Calculated properties

With r2SCAN, we obtain for zirconia (Pca2<sub>1</sub>) (polar o-phase (b < c < a setting), uniaxial tensile stress along [001], lateral stresses relaxed) a true axial stress σ<sub>t</sub> under 8.8% tensile strain of 20.8 GPa and a true axial stress σ<sub>t</sub> under 10% tensile strain of 16.2 GPa.